Calculated properties

ωB97M-V//r2SCAN+rVV10 predicts that the reaction O-H* + RuO4 → O-RuO3(OH)* on hydroxylated monoclinic HfO2(-111), with 2.3 terminal OH and 2.3 bridging OH per nm² (1.31 nm² cell) (remark: not checked against measurements; its electronic state is in doubt; other bonds change too; the reference surface relaxed to a lower form; the surface rearranged as it relaxed) has a ΔE_rxn (separated reactants → adsorbed products) of -0.64 eV.
r2SCAN+rVV10 gives the reaction [C6H6N]* + TiBr4 → Br* + [C6H6N]TiBr3 at a full inhibitor layer of aniline (bound by aniline → C6H6N* + ½ H2; 4.5 per nm²) on bare TiN(100) slab (1.78 nm² cell) (remark: not checked against measurements; other bonds change too) a ΔE_rxn (separated reactants → adsorbed products) of 0.31 eV and a net reaction energy with reactants and products at infinite separation of 1.08 eV.
rev-vdW-DF2//r2SCAN+rVV10 gives the reaction Ru(tmm)(CO)3 → C7H5O3Ru* + H* (by C-H scission; Ru(tmm)(CO)3 = tricarbonyl(trimethylenemethane)ruthenium) at a full inhibitor layer of p-toluidine (bound by toluidine → C7H8N* + ½ H2; 1.9 per nm²) on bare Ru(0001) (1.57 nm² cell) (remark: not checked against measurements; no path to this product was searched; the inhibitors move aside, over an unknown barrier) a ΔE_rxn (separated reactants → adsorbed products) of -1.63 eV.
optB88-vdW//r2SCAN+rVV10 predicts that the reaction OMe* + HfCl4 → Cl* + HfCl3(OMe) on OCH3-functionalized α-cristobalite SiO2(101) (4.9 groups nm⁻²) (1.63 nm² cell) (remark: not checked against measurements) has a ΔE_rxn (separated reactants → adsorbed products) of 0.02 eV, a net reaction energy with reactants and products at infinite separation of 0.37 eV and a desorption energy of the gaseous by-product of 0.35 eV.